Task: estimate the GFN1-xTB (tight binding) result for 3C-SiC (-3.6% (001) biaxial strain, out-of-plane dimension fixed).
Answer: energy relative to the unstrained cell 46.34 meV/atom and mean in-plane stress, positive in tension -19.71 GPa